First-principles data

| formula | case | theory | remark | ⁶⁷Zn quadrupole coupling constant (C_Q) [MHz] | quadrupolar asymmetry parameter η$_Q$ |
|---|---|---|---|---|---|
| underdense amorphous InGaZnO$_4$ of density 5.24 g/cm³ | Zn atom (bonded to 4 O; 2.80 Å from the defect) at interstitial H (charge +1; as a hydroxyl; nearest metals Ga at 2.4 Å, Ga at 2.5 Å, Ga at 2.5 Å, Ga at 2.6 Å and Zn at 2.8 Å) | DFT-r2SCAN | such values missed their lab check; a learned potential made the glass | 49.1 | 0.51 |